First-principles data

| formula | symmetry | method | remark | heat of formation [eV/atom] |
|---|---|---|---|---|
| TlHSe | Pm | PET-OMat-S (machine-learned potential) | doubtful: it includes the strain energy of another functional's geometry | -0.19 |
| WPt5 | R32 | SevenNet-0 (machine-learned potential) | - | -0.23 |
| Ti4NiAg | Cmmm | r2SCAN+rVV10 | - | -0.10 |
| Ag2Cu3Al2 | C2/m | r2SCAN-L | doubtful: it includes the strain energy of another functional's geometry | -0.08 |
| InSnS3 | P-31m | r2SCAN+rVV10 | - | -0.56 |
| Ta2NbAsSb2 | Amm2 | PET-OMAD-S (machine-learned potential) | - | -0.26 |
| SrSnTe2 | R-3m | PET-OMat-S (machine-learned potential) | - | -0.98 |
| Ni2CuAl3 | Cmmm | GAM | - | -0.51 |